* LaAgMo<sub>2</sub>O<sub>8</sub> (space group I-4): PBEsol min. optical phonon freq. at Γ (imag. as negative) 72.08 1/cm, average ε<sub>∞</sub> 5.049, n<sub>∞</sub> (orientational average) 2.247, optical anisotropy Δn (n<sub>e</sub> − n<sub>o</sub>) -0.039
* NiPtAg2O4 (space group P2/m), -1.5% uniaxial strain along [010]: HSE06 longest Ni–neighbour distance in the first coordination sphere 1.880 Å, average Poisson strain 0.337 %